Computed values

Si: the Si(001) surface with 2 N, 1 O and 1 H added, and 1 Si removed, structure 98a5ab / PBEsol / energy from the start: -0.07 eV